one-shot HSE06 on r²SCAN+rVV10 orbitals and geometries gives an unsupported (011) nanosheet comprising 8 cationic layers of orthorhombic Pca21-Hf<sub>0.5</sub>Zr<sub>0.5</sub>O<sub>2</sub> (polar axis c, Hf and Zr in alternate planes, with 2 H2O taken up on each face per 37 Å² cell) (remark: not checked against measurements; it may have no barrier to the lower form; sensitive to the arrangement of H; only metastable; the k-mesh can miss a band edge) an E<sub>ea</sub> relative to the bulk conduction-band edge (positively polarised face) of -0.24 eV and an electron affinity from the bulk CBM at the negative polar surface of 1.90 eV.
one-shot HSE06 on r²SCAN+rVV10 orbitals and geometries gives a free-standing (001) film of 3 cation layers cut from polar orthorhombic (Pca21) HfO2 (polar axis c, with 2 H2O taken up on each face and 1 × (H⁺ taken off on the positive face and H⁺ added on the negative face) per 26 Å² cell) (remark: not checked against measurements; sensitive to the arrangement of H; the k-mesh can miss a band edge) an E<sub>ea</sub> relative to the bulk conduction-band edge (positively polarised face) of 0.62 eV and an electron affinity from the bulk CBM at the negative polar surface of 0.13 eV.
one-shot HSE06 on r²SCAN+rVV10 orbitals and geometries predicts that an unsupported 3-cation-layer ZrO<sub>2</sub> (111) slab cleaved from the monoclinic P21/c phase (in-plane lattice relaxed, with areas as cut, bare) (remark: not checked against measurements; the k-mesh can miss a band edge) has a χ (bulk CBM, two-surface average) of 2.66 eV.
one-shot HSE06 on r²SCAN+rVV10 orbitals and geometries predicts that a free-standing rutile (P42/mnm) TiO<sub>2</sub>(110) slab with 4 cation layers (2×1 cell, with 2 NH3 taken up on each face per 38 Å² cell) (remark: not checked against measurements; sensitive to the arrangement of H; one-shot gaps come out too wide in this compound; the k-mesh can miss a band edge) has an electron affinity referenced to the mean vacuum level of the two surfaces of 1.37 eV and a calculated energy gap (counting any surface states) of 4.05 eV.